Computed values

- NbSe3 in P21/m: vdW-DF-cx elastic constant C33 106 GPa, elastic constant C44 33.8 GPa, elastic constant C66 20.1 GPa
- rock-salt magnesium sulfide: HSE06+D3 elastic constant C33 178 GPa, elastic constant C44 61.2 GPa, elastic constant C66 61.2 GPa